DFT results

SiO2(101) (α-cristobalite, 4.9 single silanols/nm²), reaction Y-O-H* + AlMe3 → Y-O-AlMe2* + CH4 (next cycle's ligand exchange; following O-H* + YCp3 → O-Y(C5H5)2* + CpH and then O-Y(C5H5)2* + H2O → O-Y(C5H5)(OH)* + CpH and then O-Y(C5H5)(OH)* + H2O → O-Y(OH)2* + CpH; the grafted Y is bonded to three O and one OH of the surface), periodic cell with a 1.63 nm² cross section by transition-state theory on RPBE//r2SCAN+rVV10 (remark: r2SCAN+rVV10 missed its lab check on barriers; a surface group had already gained or lost an atom, unlike in the equation; the starting fragment isn't quite the equation's) => lg(k/s⁻¹) for passage over the barrier from the adsorbed state at 100 °C 0.9, lg(k/s⁻¹) for passage over the barrier from the adsorbed state at 200 °C 3.5, lg(k/s⁻¹) for passage over the barrier from the adsorbed state at 300 °C 5.2, lg(k/s⁻¹) for passage over the barrier from the adsorbed state at 400 °C 6.3